First-principles data

At the HSE06+D3(BJ) level, orthorhombic BaP2O4H4 (space group Ccce) (under uniaxial strain of -0.5% in the [001] direction) shows a theoretical minimum direct band gap of 6.755 eV and a hole conductivity effective mass (directional harmonic mean) of 1.475 m0. At the MACE-MPA-0 (machine-learned potential) level, tetragonal Mn3FePd2 (space group P4/mmm) (remark: without LO-TO splitting) shows a highest optical phonon frequency at Γ of 214 cm-1.